Calculated properties

compound & symmetry & case & functional & result \\
\hline
AuNbTa₂ & P4/mmm, #123 & - & PBEsol & D(E) averaged from about 0.2 eV below to about 0.2 eV above E_F 0.879 states/eV per atom; average band velocity magnitude at E_F 3.858 10⁵ m/s; arithmetic mean of the Voigt and Reuss shear moduli 62.55 GPa; Young's modulus (Voigt–Reuss–Hill average) 170.3 GPa; elastic stiffness coefficient c11 276.1 GPa; elastic stiffness coefficient c12 178.3 GPa \\
MoRh₃Zn₂ & P4/mmm, #123 & - & LDA (VWN) & D(E) averaged from about 0.2 eV below to about 0.2 eV above E_F 0.628 states/eV per atom \\
MgTiCu4 & F-43m & on the lattice of MgHfCu4 & r2SCAN & D(E) averaged from about 0.2 eV below to about 0.2 eV above E_F 0.545 states/eV per atom \\
BiMoSb & I4/mmm, #139 & +1.5% (001) biaxial strain, out-of-plane dimension fixed & HISS & D(E) averaged from about 0.2 eV below to about 0.2 eV above E_F 0.427 states/eV per atom \\
AgGa3 & P4/mmm & - & PBEsol+D3(BJ) & D(E) averaged from about 0.2 eV below to about 0.2 eV above E_F 0.332 states/eV per atom \\
PdTa₂ & I4/mcm, #140 & - & r2SCAN & D(E) averaged from about 0.2 eV below to about 0.2 eV above E_F 0.869 states/eV per atom; unscreened plasma energy averaged over polarisation directions 3.673 eV; bare in-plane plasma frequency ω_p,ab 3.205 eV; intraband plasma frequency ω_p (E ∥ c) 4.463 eV; orientationally averaged ρλ figure of merit 12.89 10⁻¹⁶ Ω m²; ρλ perpendicular to the c-axis 15.80 10⁻¹⁶ Ω m² \\
Al₃Mo₂ & Fdd2, #43 & - & PBEsol & D(E) averaged from about 0.2 eV below to about 0.2 eV above E_F 0.696 states/eV per atom; arithmetic mean of the Voigt and Reuss shear moduli 76.45 GPa; Young's modulus (Voigt–Reuss–Hill average) 198.9 GPa; ν_H 0.301; longitudinal sound velocity v_l (polycrystalline) 6.632 km s⁻¹; polycrystalline shear wave velocity 3.537 km s⁻¹ \\
CHf₂ & P4₂/mnm, #136 & - & SCAN & D(E) averaged from about 0.2 eV below to about 0.2 eV above E_F 0.537 states/eV per atom \\